DFT results

Formula & System & Theory & Remark & Result \\
\hline
bare Ru(0001) surface & reaction Hf(NMe2)4 → Hf(NMe2)3* + NMe2* (Hf(NMe2)4 = tetrakis(dimethylamido)hafnium) at a full inhibitor layer of hexanethiol (bound by HexSH → C6H13S* + ½ H2; 5.7 per nm²), 1.57 nm² slab cell, gas phase at 10 Pa & transition-state theory on rev-vdW-DF2//r2SCAN+rVV10 & not checked against measurements; from a constrained structure, not a true saddle; the inhibitors move aside, over an unknown barrier; with estimated vibrations & lg(k/s⁻¹) for the reaction starting from the adsorbed state, 250 °C -77.2 \\
BHBr$_{2}$(ads) on Mo(110) & - & rev-vdW-DF2 & some starts fell apart, so it may be short-lived & minimum adsorbate–surface Br–Mo distance 2.66 angstrom; minimum adsorbate–surface B–Mo distance 2.27 angstrom; minimum adsorbate–surface H–Mo distance 1.95 angstrom; bromine–boron bond length in the adsorbate 2.09 angstrom; boron–hydrogen bond length in the adsorbate 1.28 angstrom \\